Relaxed structures from a DFT study of an O vacancy near the interface of ZrO2/SiO2 on Si(001)

They can include metastable forms and reference structures, such as a clean host or a free molecule. Learned potentials proposed many of the starting structures, and made any amorphous part.

A periodic cell (H4O129Si122Zr33), relaxed in HSE06:
288
Lattice="10.8885 0 0 0 10.8885 0 1.0815 -0.3679 38.1182" pbc="T T T"
O 2.861 2.719 0.166
O 8.309 8.113 0.23
Si 4.034 3.847 0.298
Si 9.446 9.273 0.276
Si 1.594 1.73 0.427
Si 1.998 7.041 0.366
Si 4.093 9.38 0.439
Si 7.191 6.974 0.524
Si 7.519 1.815 0.591
Si 9.183 3.585 0.644
Si 0.238 8.146 1.543
Si 2.82 0.048 1.632
Si 8.474 0.021 1.73
Si 5.672 2.78 1.672
Si 3.022 5.46 1.722
Si 8.303 5.39 1.825
Si 5.623 8.195 1.769
Si 0.105 2.758 1.872
Si 4.268 1.376 2.992
Si 9.784 6.8 3.012
Si 1.521 9.526 3.011
Si 1.561 4.157 3.084
Si 4.331 6.797 3.143
Si 7.027 9.575 3.067
Si 9.78 1.29 3.209
Si 6.92 4.103 3.179
Si 5.624 0.028 4.403
Si 2.926 2.739 4.392
Si 2.905 8.187 4.4
Si 8.401 8.169 4.385
Si 8.346 2.704 4.454
Si 0.211 5.49 4.453
Si 0.251 10.832 4.51
Si 5.636 5.465 4.553
Si 1.602 1.371 5.802
Si 6.977 1.363 5.8
Si 4.246 4.078 5.823
Si 9.73 4.091 5.789
Si 1.563 6.844 5.8
Si 7.053 6.836 5.819
Si 4.279 9.541 5.779
Si 9.73 9.497 5.816
Si 8.357 -0.003 7.133
Si 0.21 2.728 7.147
Si 2.947 0.017 7.176
Si 5.633 2.728 7.159
Si 8.389 5.449 7.179
Si 2.905 5.471 7.154
Si 5.657 8.191 7.154
Si 11.089 8.158 7.183
Si 4.309 1.377 8.545
Si 9.712 1.362 8.495
Si 1.556 4.114 8.511
Si 6.996 4.082 8.517
Si 4.29 6.809 8.511
Si 1.566 9.528 8.518
Si 7.022 9.546 8.524
Si 9.739 6.806 8.557
Si 11.052 -0.021 9.848
Si 5.69 0.023 9.891
Si 8.345 2.708 9.874
Si 2.949 2.784 9.857
Si 5.644 5.445 9.88
Si 11.094 5.441 9.906
Si 2.948 8.181 9.878
Si 8.362 8.175 9.898
Si 1.556 1.38 11.095
Si 9.681 4.084 11.221
Si 1.583 6.82 11.24
Si 6.983 6.813 11.245
Si 4.351 9.534 11.224
Si 7.023 1.359 11.31
Si 4.313 4.106 11.294
Si 9.702 9.537 11.286
Si 2.963 0.088 12.424
Si 11.057 2.654 12.46
Si 2.964 5.517 12.63
Si 8.334 5.461 12.6
Si 11.105 8.173 12.599
Si 8.327 -0.04 12.718
Si 5.673 2.731 12.68
Si 5.678 8.177 12.659
Si 1.528 4.042 13.735
Si 1.666 9.606 13.767
Si 4.273 1.314 13.954
Si 9.778 1.323 13.956
Si 9.727 6.818 13.956
Si 7.009 4.12 14.056
Si 4.255 6.915 14.082
Si 7.004 9.476 14.178
Si 2.62 2.521 15.097
Si 10.928 5.179 15.09
Si 0.557 0.185 15.184
Si 8.718 2.965 15.223
Si 3.279 8.777 15.241
Si 5.094 10.399 15.251
Si 5.855 5.764 15.353
Si 8.244 7.848 15.499
O 1.562 1.393 15.619
O 9.832 4.085 15.688
O 7.062 6.769 15.789
H 0.818 5.801 16.182
O 3.036 3.325 16.446
O 8.175 2.202 16.563
O 11.209 10.257 16.589
H 5.369 -0.061 16.652
O 2.498 8.67 16.712
O 5.14 5.402 16.771
O 8.911 8.097 16.989
Si 1.295 9.378 17.562
Si 2.583 3.395 17.996
O 6.479 3.544 17.962
Si 7.872 2.729 18.063
O 1.071 4.01 18.127
O 10.046 5.94 18.051
Si 5.322 4.649 18.179
Si 9.795 7.529 18.239
O 11.233 8.268 18.25
O 9.23 3.503 18.531
O 2.646 1.918 18.623
O 3.83 4.211 18.666
Si 10.505 4.519 18.697
O 1.973 10.277 18.723
O 7.497 1.522 19.044
O 5.94 5.567 19.361
Si 2.058 0.767 19.572
O 9.036 7.782 19.678
O 11.443 1.248 19.965
O 6.648 10.119 20.062
Si 7.534 0.577 20.341
O 10.715 4.745 20.273
O 9.118 0.261 20.558
O 2.935 0.599 20.915
Si 6.38 5.208 20.882
Si 10.394 1.031 21.149
O 7.826 4.562 21.162
Si 9.207 8.013 21.281
Zr 5.981 8.826 21.38
O 5.287 4.176 21.523
O 6.363 6.677 21.582
O 7.06 1.242 21.727
O 10.38 8.963 21.674
O 3.259 5.777 21.77
Zr 9.725 4.48 21.896
O 10.04 2.42 21.971
O 4.141 8.249 21.976
O 9.326 6.605 22.13
O 7.86 8.59 22.087
O 2.862 3.166 22.247
Si 3.9 4.385 22.288
O 1.553 7.694 22.268
O 11.059 0.293 22.433
Si 3.023 7.198 22.484
O 5.385 10.294 22.676
Zr 3.145 1.046 22.834
O 11.291 4.81 23.246
Zr 0.696 9.236 23.224
Zr 7.589 6.655 23.413
O 2.591 9.976 23.379
Zr 6.583 0.875 23.627
O 4.881 1.946 23.691
O 1.614 1.829 23.831
O 3.862 4.609 23.94
O 6.478 5.041 23.939
O 8.862 4.891 24.027
Zr 10.441 1.556 24.061
O 8.418 2.011 24.106
O 5.89 7.634 24.146
O 3.353 7.222 24.15
Zr 4.441 9.22 24.246
Zr 1.861 3.841 24.265
Zr 10.428 6.036 24.846
O 11.47 7.844 24.791
O 8.732 7.455 24.885
O 10.644 10.633 24.855
O 6.24 10.171 25.001
Zr 7.515 3.636 25.143
Zr 5.043 5.946 25.103
O 3.719 0.321 25.212
O 11.011 3.083 25.365
O 6.583 1.696 25.639
O 1.384 5.49 25.573
Zr 4.545 2.198 25.848
O 2.722 3.033 26.012
O 5.598 4.025 26.047
Zr 2.151 7.319 26.148
O 3.716 8.77 26.153
O 6.711 6.283 26.456
O 3.766 6.031 26.638
O 9.786 6.01 26.721
O 8.614 9.762 26.658
Zr 6.817 -0.231 26.881
Zr 8.317 7.579 26.904
Zr 10.532 10.432 26.922
O 1.483 0.791 27.016
O 7.997 3.755 27.043
O 1.289 9.13 27.026
Zr 3.038 10.47 27.052
O 9.943 1.468 27.168
Zr 0.946 2.734 27.267
O 4.724 0.885 27.481
O 6.489 8.847 27.72
Zr 6.519 4.918 28.022
O 1.93 6.883 28.207
O 9.985 7.927 28.183
O 7.268 1.147 28.32
O 10.397 3.921 28.325
Zr 8.894 2.489 28.548
O 2.245 3.769 28.482
O 4.94 3.662 28.581
Zr 3.377 5.463 28.637
O 8.028 6.196 28.681
Zr 9.953 5.85 28.92
O 5.219 6.396 28.986
O 2.787 9.711 29.045
O 10.633 10.336 29.018
Zr 0.837 8.509 29.139
Zr 5.621 1.897 29.375
O 0.884 1.885 29.556
O 7.333 3.485 29.576
Zr 5.774 8.325 29.553
O 5.414 10.496 29.837
O 3.732 1.536 30.048
O 11.084 6.916 30.277
O 9.252 1.849 30.434
Zr 2.318 2.974 30.391
O 2.979 5.09 30.534
O 7.369 8.226 30.573
Zr 3.625 10.385 30.685
Zr 10.878 0.473 30.757
O 9.589 4.688 30.908
O 4.407 8.478 31.078
O 11.758 9.328 31.063
O 5.895 2.475 31.427
Zr 8.015 3.292 31.587
O 1.944 0.876 31.783
O 1.088 3.863 31.875
Si 7.696 8.413 32.142
O 3.54 3.329 32.24
Si 10.639 4.819 32.191
O 7.071 4.948 32.27
Zr 11.135 7.811 32.301
O 2.354 7.158 32.443
O 9.147 7.818 32.394
O 9.896 0.084 32.47
O 7.48 9.963 32.521
Zr 2.646 5.143 32.641
Si 4.872 2.55 32.685
O 7.886 1.743 32.813
O 3.159 9.834 32.884
O 4.272 1.075 33.049
O 6.49 7.597 32.959
Si 8.431 0.263 33.116
Zr 4.008 7.97 33.144
Si 2.736 0.484 33.167
O 4.726 5.938 33.172
O 9.831 3.742 33.256
Si 6.383 5.949 33.296
O 5.438 3.28 34.029
O 11.174 8.616 34.12
O 1.929 0.804 34.491
O 2.274 5.25 34.572
O 8.276 0.09 34.736
O 7.176 5.835 34.714
Si 10.006 3.491 34.893
O 3.344 7.613 34.986
O 11.515 2.902 35.279
O 8.812 2.539 35.393
O 3.49 2.545 35.517
O 9.634 4.933 35.525
O 9.212 7.474 35.461
Si 1.955 1.967 35.632
Si 5.12 2.784 35.565
Si 2.367 6.467 35.635
Si 10.709 8.132 35.578
Si 7.843 1.28 35.738
O 6.224 1.579 35.712
Si 8.462 6.058 35.693
O 11.777 7 36.015
O 5.436 3.788 36.812
O 10.757 9.24 36.795
O 1.876 1.266 37.091
O 2.865 5.887 37.07
O 8.195 0.841 37.24
O 7.835 5.999 37.189
H 10.737 3.627 37.426
H 5.83 9.587 37.352
O 4.097 7.879 38.069

A periodic cell (H8O259Si244Zr66, charge +2), relaxed in HSE06:
577
Lattice="10.8885 10.8885 0 -10.8885 10.8885 0 1.0815 -0.3679 38.1182" pbc="T T T"
O -8.042 13.591 0.146
O 2.862 13.581 0.128
O -2.582 8.08 0.207
O -2.567 18.982 0.21
Si -1.458 9.251 0.294
Si -6.876 14.725 0.315
Si 4.035 14.705 0.302
Si 1.984 17.896 0.34
Si -1.44 20.15 0.31
Si 1.582 1.715 0.437
Si 1.974 7.04 0.406
Si -6.815 9.345 0.418
Si 4.092 9.353 0.436
Si 1.598 12.595 0.426
Si -3.71 6.955 0.523
Si -3.653 17.817 0.52
Si -1.724 3.556 0.64
Si -3.378 12.688 0.569
Si 7.5 12.663 0.595
Si -1.708 14.459 0.625
Si 0.221 8.141 1.575
Si -8.076 10.911 1.622
Si 2.822 10.915 1.633
Si 0.243 19.008 1.551
Si 3.001 5.443 1.739
Si 5.634 8.153 1.74
Si -2.438 10.895 1.725
Si -5.224 13.649 1.664
Si 5.666 13.641 1.682
Si 3.011 16.324 1.708
Si -2.596 5.368 1.821
Si -5.28 8.178 1.762
Si 8.463 10.888 1.751
Si -2.566 16.249 1.845
Si 0.09 2.747 1.875
Si 0.101 13.631 1.856
Si -1.12 6.778 3.017
Si -9.369 9.509 3.01
Si 1.516 9.521 3.02
Si -6.629 12.243 2.981
Si 4.26 12.242 2.997
Si -1.096 17.667 3.023
Si 1.543 4.14 3.093
Si -6.569 6.777 3.132
Si 4.333 6.781 3.135
Si 7.016 9.539 3.062
Si -3.88 9.559 3.062
Si 1.553 15.026 3.076
Si -1.115 1.277 3.216
Si -3.976 4.087 3.179
Si -1.117 12.166 3.195
Si -3.975 14.971 3.176
Si -7.987 8.171 4.401
Si -2.502 8.153 4.385
Si 2.904 8.174 4.399
Si -5.274 10.903 4.402
Si 5.619 10.891 4.402
Si -7.969 13.606 4.389
Si 2.92 13.611 4.392
Si -2.49 19.035 4.389
Si -2.55 2.693 4.459
Si -5.264 5.45 4.548
Si 0.198 5.476 4.461
Si -10.641 10.814 4.51
Si 0.242 10.826 4.509
Si -2.547 13.577 4.452
Si -5.257 16.336 4.549
Si 0.215 16.358 4.46
Si -1.168 4.078 5.794
Si 4.242 4.062 5.817
Si -3.848 6.821 5.817
Si 1.559 6.831 5.796
Si -6.615 9.527 5.777
Si -1.165 9.484 5.809
Si 4.273 9.525 5.78
Si -9.291 12.241 5.801
Si -3.916 12.236 5.797
Si 1.594 12.247 5.803
Si 6.971 12.232 5.797
Si -1.164 14.964 5.788
Si 4.241 14.952 5.821
Si -3.841 17.704 5.819
Si 1.563 17.717 5.802
Si -1.161 20.369 5.814
Si 0.206 2.713 7.148
Si -2.535 10.872 7.133
Si 8.355 10.871 7.133
Si -2.509 5.438 7.181
Si 2.902 5.456 7.151
Si 0.197 8.147 7.18
Si -5.237 8.178 7.156
Si 5.654 8.175 7.154
Si -7.946 10.891 7.179
Si 2.941 10.893 7.177
Si -5.258 13.604 7.158
Si 0.205 13.604 7.151
Si 5.629 13.601 7.157
Si -2.503 16.322 7.181
Si 2.904 16.346 7.158
Si 0.199 19.032 7.185
Si -1.179 1.35 8.493
Si -3.898 4.069 8.516
Si 1.553 4.101 8.508
Si -6.601 6.798 8.512
Si 4.287 6.795 8.507
Si -9.325 9.516 8.518
Si -3.87 9.534 8.522
Si 1.562 9.518 8.517
Si 7.019 9.532 8.521
Si -1.181 12.238 8.493
Si -6.582 12.253 8.543
Si 4.304 12.254 8.544
Si -3.896 14.957 8.517
Si 1.552 14.991 8.511
Si -1.154 6.796 8.554
Si -1.153 17.682 8.557
Si 0.161 10.859 9.848
Si 11.051 10.858 9.848
Si 2.947 2.773 9.858
Si -5.246 5.435 9.883
Si 0.204 5.432 9.904
Si 5.642 5.435 9.881
Si -7.942 8.17 9.881
Si -2.528 8.167 9.9
Si 2.946 8.17 9.876
Si 8.36 8.166 9.9
Si -5.2 10.901 9.893
Si 5.688 10.9 9.891
Si -2.546 13.586 9.877
Si 8.343 13.587 9.875
Si 2.946 13.662 9.86
Si 0.205 16.321 9.909
Si 1.555 1.369 11.095
Si 1.553 12.258 11.096
Si -1.207 4.076 11.218
Si -3.906 6.806 11.242
Si 1.581 6.812 11.238
Si 6.982 6.805 11.242
Si -6.538 9.523 11.223
Si 4.35 9.522 11.22
Si -1.208 14.964 11.22
Si 1.581 17.701 11.242
Si 4.311 4.096 11.292
Si -1.188 9.53 11.286
Si 9.701 9.53 11.286
Si -3.866 12.238 11.31
Si 7.022 12.238 11.308
Si 4.31 14.985 11.293
Si -7.926 10.966 12.425
Si 2.963 10.965 12.423
Si 0.17 2.647 12.457
Si 0.169 13.535 12.46
Si -2.554 5.457 12.598
Si 2.963 5.51 12.629
Si 0.216 8.168 12.6
Si -2.554 16.345 12.599
Si 2.963 16.398 12.632
Si 0.216 19.057 12.602
Si -5.209 8.17 12.66
Si 5.679 8.17 12.659
Si -2.56 10.843 12.723
Si 8.329 10.844 12.722
Si -5.215 13.612 12.682
Si 5.674 13.612 12.68
Si 1.528 4.037 13.731
Si 1.528 14.925 13.733
Si -9.224 9.6 13.771
Si 1.665 9.599 13.768
Si 4.274 12.197 13.948
Si -1.161 6.813 13.954
Si -6.615 12.198 13.95
Si -1.107 12.206 13.958
Si 9.782 12.207 13.955
Si -1.162 17.701 13.955
Si -6.637 6.913 14.081
Si 4.252 6.912 14.078
Si -3.878 15.004 14.053
Si 7.01 15.005 14.05
Si -3.885 9.472 14.176
Si 7.004 9.472 14.175
Si 2.621 2.518 15.094
Si 0.041 5.176 15.087
Si 2.622 13.404 15.093
Si 0.04 16.063 15.089
Si 0.564 0.187 15.189
Si -2.165 2.967 15.217
Si -7.609 8.774 15.242
Si 3.28 8.772 15.238
Si 5.096 10.398 15.249
Si 0.565 11.073 15.187
Si -2.165 13.853 15.222
Si -5.028 5.763 15.347
Si 5.86 5.764 15.347
Si -5.792 10.398 15.25
Si -2.645 7.843 15.498
Si 8.244 7.843 15.499
O 1.563 1.397 15.635
O 1.564 12.283 15.634
O -1.051 4.083 15.7
O -1.051 14.97 15.703
O -3.821 6.761 15.803
O 7.066 6.763 15.803
H 0.822 5.799 16.178
H 0.82 16.687 16.181
O 3.05 3.328 16.441
O 3.051 14.215 16.439
O 0.327 10.256 16.595
O -2.714 13.099 16.569
O 8.175 13.101 16.563
O 0.326 21.148 16.599
O 2.504 8.66 16.716
H -5.515 10.826 16.652
H 5.373 10.825 16.651
O 2.504 19.553 16.72
O 5.147 5.397 16.77
O 5.148 16.283 16.769
O -1.977 8.099 16.995
O -1.978 18.986 16.996
Si 1.301 9.371 17.557
Si 1.3 20.264 17.561
Si 2.597 3.398 17.986
Si 2.597 14.286 17.984
O -4.399 14.442 17.996
O 6.489 14.438 17.995
O 1.082 4.009 18.131
O -0.838 5.943 18.054
Si -3.006 13.625 18.064
Si 7.883 13.623 18.059
O 1.084 14.898 18.129
O -0.837 16.831 18.058
Si 5.326 4.655 18.178
Si -1.087 7.532 18.234
Si 5.326 15.541 18.177
Si -1.088 18.421 18.236
O 0.349 8.27 18.261
O 0.348 19.159 18.262
O -1.649 3.503 18.546
O -1.646 14.391 18.547
O -8.225 12.809 18.617
O 2.659 12.808 18.613
O 3.836 4.215 18.672
Si -0.372 4.52 18.683
O -8.911 10.272 18.732
O 1.981 10.269 18.727
O 3.836 15.1 18.672
Si -0.37 15.408 18.683
O 7.519 12.41 19.042
O -3.372 12.419 19.055
O -4.953 5.581 19.366
O 5.935 5.584 19.367
Si 2.067 11.655 19.549
Si -8.823 11.66 19.553
O -1.84 7.78 19.688
O -1.843 18.665 19.689
O 0.564 1.264 19.951
O 0.568 12.143 19.959
O -4.229 10.13 20.067
O 6.665 10.125 20.068
O -0.163 4.753 20.268
Si -3.335 11.472 20.342
Si 7.549 11.475 20.337
O -0.158 15.636 20.27
O -1.755 11.14 20.568
O 9.129 11.152 20.577
Si -4.513 5.216 20.878
O -7.952 11.501 20.911
O 2.942 11.496 20.903
Si -4.51 16.101 20.877
Si -0.477 1.042 21.136
Si -0.478 11.92 21.138
O -3.062 4.588 21.184
O -3.059 15.469 21.178
Si -1.672 8.018 21.282
Si -1.675 18.899 21.285
Zr -4.896 8.831 21.365
Zr 5.993 8.822 21.36
O -5.594 15.063 21.528
O 5.292 15.068 21.531
O -4.538 6.682 21.593
O 6.35 6.673 21.6
O -0.512 8.976 21.7
O -3.801 12.129 21.74
O 7.068 12.143 21.725
O -0.519 19.863 21.699
O 3.269 5.789 21.784
O 3.268 16.68 21.779
Zr -1.154 4.494 21.875
Zr -1.153 15.377 21.872
O -0.834 2.428 21.97
O -6.732 8.269 22.021
O 4.155 8.264 22.027
O -0.845 13.307 21.966
O -1.545 6.615 22.148
O -3.029 8.584 22.086
O 7.857 8.575 22.091
O 2.855 14.072 22.246
O -1.548 17.495 22.15
O 2.864 3.181 22.252
Si 3.91 4.393 22.288
O 1.563 7.711 22.277
Si 3.902 15.282 22.285
O 1.565 18.605 22.266
O 0.208 0.312 22.419
O 0.202 11.195 22.43
Si 3.03 7.207 22.499
Si 3.03 18.1 22.492
O -5.478 10.301 22.68
O 5.429 10.277 22.68
Zr -7.741 11.948 22.814
Zr 3.128 11.953 22.805
O 0.404 4.824 23.249
Zr 0.707 9.25 23.225
Zr 0.707 20.145 23.216
O 0.391 15.69 23.261
Zr -3.301 6.65 23.4
O -8.28 9.999 23.395
O 2.603 9.998 23.388
Zr -3.302 17.537 23.408
Zr -4.292 11.773 23.628
Zr 6.594 11.769 23.613
O -5.992 12.845 23.7
O 4.873 12.819 23.678
O 1.628 1.845 23.838
O 1.614 12.742 23.838
O 3.875 4.61 23.947
O 3.867 15.494 23.945
Zr -0.438 1.584 24.031
O -2.026 4.905 24.041
O -4.414 5.041 23.957
Zr -0.441 12.473 24.032
O -4.408 15.917 23.958
O -2.467 12.941 24.117
O 8.428 12.916 24.105
O -2.027 15.789 24.057
O 3.348 7.222 24.17
O -4.995 7.632 24.163
O 5.894 7.621 24.178
Zr -6.424 9.224 24.236
Zr 4.453 9.224 24.238
O 3.348 18.109 24.162
Zr 1.866 3.855 24.257
Zr 1.867 14.746 24.267
Zr -0.459 6.057 24.833
O 0.583 7.869 24.8
O 10.645 10.661 24.842
O 0.581 18.745 24.787
O -2.169 7.47 24.884
O -0.261 10.684 24.882
Zr -0.464 16.936 24.852
O -2.161 18.346 24.891
O -4.633 10.187 25.017
O 6.24 10.178 25.016
Zr 5.038 5.948 25.108
Zr 7.52 14.534 25.142
Zr 5.04 16.843 25.107
O -7.145 11.231 25.232
O 3.72 11.216 25.241
Zr -3.35 14.546 25.154
O 0.132 3.098 25.361
O 0.111 13.967 25.394
O 1.383 5.508 25.576
O 6.583 12.603 25.626
O 1.383 16.389 25.575
O -4.282 12.602 25.667
Zr -6.332 13.105 25.836
Zr 4.55 13.087 25.821
O 2.738 3.049 26.012
O 2.723 13.925 26.015
Zr 2.152 7.333 26.146
O -7.187 8.78 26.142
O -5.262 14.924 26.08
O 5.599 14.93 26.078
Zr 2.138 18.228 26.129
O 3.718 8.78 26.162
O -4.199 6.317 26.474
O 6.724 6.269 26.465
O 8.637 9.771 26.65
O 3.751 16.939 26.646
O -1.103 6.047 26.719
O 3.773 6.043 26.661
O -2.264 9.792 26.67
O -1.09 16.919 26.742
Zr -2.583 7.608 26.888
Zr 8.332 7.58 26.9
Zr -0.347 10.452 26.936
Zr 10.538 10.481 26.89
Zr 6.827 10.636 26.886
Zr -4.047 10.709 26.893
O 1.493 0.814 27.006
O -2.891 3.788 27.05
O 1.289 9.151 27.037
Zr -7.84 10.487 27.028
O 1.481 11.692 27.015
O 1.274 20.039 27.015
Zr 3.046 10.479 27.057
O -2.867 14.623 27.11
O -0.936 1.508 27.168
Zr 0.961 2.762 27.257
O -0.935 12.392 27.294
Zr 0.962 13.634 27.262
O -6.124 11.789 27.497
O 4.746 11.794 27.486
O 6.552 8.81 27.726
O -4.422 8.905 27.731
Zr -4.39 4.942 28.02
Zr -4.403 15.83 28.016
O 1.913 6.898 28.216
O -0.9 7.973 28.164
O 1.884 17.782 28.217
O -0.91 18.824 28.229
O -0.484 3.965 28.336
O 7.303 12.038 28.298
O -3.549 12.025 28.423
O -0.46 14.869 28.401
Zr -1.987 2.542 28.526
O 2.26 3.805 28.467
O 2.264 14.688 28.46
Zr -1.972 13.504 28.56
O -5.947 14.542 28.596
O 4.919 14.561 28.619
Zr 3.361 16.403 28.625
Zr 3.36 5.496 28.662
O -2.862 6.203 28.675
O -2.861 17.058 28.696
Zr -0.936 5.904 28.887
O -5.694 6.43 28.979
O 5.23 6.379 29
O -8.064 9.69 28.998
O 10.63 10.363 29.012
Zr -0.931 16.826 28.998
Zr 0.844 8.522 29.144
O 2.79 9.711 29.059
O -0.234 10.368 29.064
Zr 0.857 19.448 29.115
Zr 5.649 12.783 29.321
Zr -5.304 12.75 29.361
O 0.892 1.922 29.496
Zr -5.18 8.376 29.54
Zr 5.849 8.294 29.578
O 0.978 12.75 29.554
O -3.589 14.292 29.649
O 7.298 14.352 29.563
O 5.471 10.43 29.794
O -5.521 10.521 29.897
O -7.202 12.412 30.03
O 3.795 12.361 30.047
O 0.157 6.968 30.281
Zr 2.452 13.836 30.308
Zr 2.331 2.999 30.373
O 9.253 12.778 30.431
O 0.189 17.962 30.389
O 3.013 15.978 30.543
O 2.931 5.096 30.558
O 7.423 8.131 30.628
O -3.592 8.21 30.556
Zr 3.699 10.32 30.686
Zr -7.356 10.398 30.691
Zr 10.86 11.451 30.703
Zr 0.154 11.3 30.805
O -1.201 13.273 30.795
O -1.403 4.678 30.936
O -1.396 15.723 30.915
O 1.023 20.38 31.013
O 4.469 8.445 31.08
O -6.577 8.481 31.08
O 0.94 9.361 31.085
O 5.879 13.344 31.421
O -5.189 13.503 31.433
Zr 7.912 14.141 31.58
Si -0.508 14.574 31.606
Zr -3.211 14.259 31.652
O 1.075 14.743 31.708
O 1.905 0.932 31.785
O 0.997 3.748 31.792
O 1.991 11.773 31.811
Si -0.366 4.532 32.15
Si -3.26 8.386 32.125
Si 7.728 8.394 32.19
O 3.538 14.17 32.238
O 3.379 3.373 32.331
O -3.889 4.921 32.271
O -1.118 10.951 32.306
O -3.89 15.948 32.305
Zr 0.275 19.043 32.291
O 2.368 7.229 32.449
O -1.792 7.838 32.37
Zr 0.204 7.888 32.351
O 9.896 10.872 32.413
O -3.516 9.922 32.526
O 7.471 9.951 32.5
O 2.207 18.013 32.472
O -1.683 18.744 32.462
O -3.178 12.56 32.64
Zr 2.734 16.006 32.62
Zr 2.438 5.205 32.666
Si 4.886 13.414 32.703
Si -6.167 13.499 32.736
O 0.285 5.845 32.814
O 7.883 12.579 32.782
O -4.475 7.568 32.931
O -7.818 9.85 32.9
O 3.202 9.83 32.86
O 6.517 7.642 33.048
Si -2.558 11.133 33.034
O -6.682 11.983 33.05
Zr -6.972 7.991 33.128
Si 8.442 11.11 33.102
O 4.319 11.942 33.084
O -1.059 14.375 33.143
O 4.656 16.803 33.143
O 4.711 5.986 33.243
Zr 4.015 7.962 33.203
Si -8.219 11.406 33.175
Si 2.789 11.353 33.185
O -1.135 3.613 33.271
Si -4.557 5.933 33.296
Si 6.339 6.018 33.395
O -5.489 14.191 34.039
O 5.441 14.17 34.031
O 0.208 8.738 34.129
O 0.298 19.636 34.167
O 1.863 0.819 34.497
O 1.954 11.644 34.494
O 2.187 16.125 34.504
O 2.379 5.24 34.61
O -3.762 5.844 34.706
O -2.616 11.039 34.658
O 8.304 10.954 34.722
Si -0.869 14.324 34.808
O -3.719 16.721 34.767
Si -0.927 3.455 34.937
O 3.306 18.458 34.949
O 3.333 7.649 35.031
O 0.626 13.737 35.215
O 0.602 2.915 35.281
O -1.206 15.832 35.281
O -1.705 7.471 35.432
O 8.778 13.391 35.434
O -2.114 13.464 35.35
O -1.669 18.375 35.434
O 3.469 2.525 35.51
O -1.312 4.921 35.477
O 3.485 13.425 35.487
Si -0.215 8.148 35.573
Si 1.96 12.822 35.627
Si 5.12 13.644 35.571
Si -5.795 13.68 35.585
Si 2.315 17.32 35.607
Si -0.191 19.065 35.598
Si 1.928 1.971 35.653
Si -2.463 6.062 35.685
Si 2.369 6.476 35.657
Si -3.058 12.187 35.713
O 6.207 12.417 35.676
O -4.676 12.481 35.69
Si -2.366 16.929 35.661
Si 7.825 12.113 35.75
O 0.856 6.987 35.897
O 0.853 17.889 35.959
O -0.137 9.219 36.809
O 5.451 14.642 36.807
O -5.478 14.683 36.822
O -0.125 20.14 36.826
O 2.82 16.745 37.032
O 1.85 1.262 37.098
O 2.792 5.904 37.107
O 1.874 12.136 37.082
O -3.076 5.992 37.177
O -2.678 11.729 37.195
O 8.156 11.667 37.249
O -2.902 16.778 37.175
H -5.08 9.556 37.331
H 5.807 9.557 37.334
H -0.179 3.612 37.421
H -0.189 14.524 37.396
O -6.802 7.839 38.024
O 4.085 7.857 38.077
